| Crystal | Symmetry | Case | Method | net spin moment [Bohr magnetons per atom] |
|---|---|---|---|---|
| AlNiCoRu | - | (100)-cut slab, ca. 7 Å thick, outermost aluminum exchanged for iridium | HSE06 | 1.23 |
| Fe4RuZr5 | No. 123 | (110) slab, 8.9 Å thick | PBEsol | 0.21 |